Computed values

ZrSi2-type hafnium digermanide, under biaxial strain of -4.5% in the (010) plane by DFT (LDA) => density of states N(E) averaged over approximately E$_{F}$ ± 0.2 eV 0.295 states/eV per atom, ΔE vs. the undeformed cell 63.64 meV per atom, average in-plane stress (σ$_{xx}$ + σ$_{yy}$)/2 (tensile > 0) -14.32 GPa
LaY2Tl3Se6 (C2/m) by r2SCAN+rVV10+SOC (remark: doubtful: it includes the strain energy of another functional's geometry) => enthalpy of mixing ΔH$_{mix}$ from the R-3m end members LaTlSe$_{2}$ and YTlSe$_{2}$ 4.571 meV per atom
Pt$_{2}$CuIn (Fm-3m) by r2SCAN+D3(BJ)-ATM => density of states N(E) averaged over approximately E$_{F}$ ± 0.2 eV 0.417 states/eV per atom, average Fermi velocity 7.855 10⁵ m/s
Sr$_{2}$CaAl (P4/mmm) by WC => density of states N(E) averaged over approximately E$_{F}$ ± 0.2 eV 0.889 states/eV per atom, average Fermi velocity 3.217 10⁵ m/s
BeCu2GeSe4 (I-42m) by DFT (PBEsol) => elastic stiffness constant C$_{33}$ 105.4 GPa, elastic stiffness constant C$_{44}$ 44.61 GPa, Γ-point frequency of the computational cell's topmost phonon branch 502.5 cm-1, isotropic Poisson ratio (VRH) 0.306, polycrystalline P-wave velocity 4.609 km/s, S-wave velocity of the polycrystalline material 2.434 km/s
Sc2SeS (P63/mmc) by MACE-MPA-0 (machine-learned potential) (remark: without LO-TO splitting) => maximum zone-center phonon frequency (no LO-TO splitting) 304 cm-1
NaO$_{2}$Cl (C2/c), +0.5% uniaxial strain parallel to [001] by r2SCAN+D3(BJ) => volume 14 Å3/atom
PtPd$_{2}$Al (P4/mmm) by rev-vdW-DF2 => density of states N(E) averaged over approximately E$_{F}$ ± 0.2 eV 0.810 states/eV per atom, average Fermi velocity 3.564 10⁵ m/s, polycrystalline shear modulus in the Voigt-Reuss-Hill approximation 70.80 GPa, E$_{VRH}$ 189.4 GPa, elastic stiffness constant C$_{11}$ 250.9 GPa, elastic stiffness constant C$_{12}$ 165.5 GPa